{"compound": "CoCu2Al4", "space_group": "R-3m", "system": "neutral Al vacancy (next to 6 Al, 3 Co and 3 Cu), 28-atom cell, from the pure elements", "method": "r2SCAN meta-GGA", "remark": "doubtful", "formation energy [eV]": 1.69}